Computed values

When HfSn₂PtS₈ [C2/m, No. 12] is calculated with DFT-PBEsol, the bulk modulus is 41 GPa.
We ran DFT-HSE06 on HfAu₂Al [P6₃/mmc, No. 194] and found that its density of states within about 0.2 eV of the Fermi level is 0.321 states/eV per atom.
When SiSSe [I2₁2₁2₁, No. 24] is calculated with DFT-PBEsol, the lowest optical phonon at the zone centre (negative if imaginary) is 66.02 cm⁻¹, the mean lattice thermal conductivity at 300 K is 5.674 W/(m K) and the mean lattice thermal conductivity at 300 K with a single isotope of each element is 5.853 W/(m K).
When ordered Ge₀.₅Si₄.₅C [Pmm2, No. 25] (ε_[100] = +0.8%, uniaxial) is calculated with DFT-r2SCAN, the lowest optical phonon at the zone centre (negative if imaginary) is 89.59 cm⁻¹.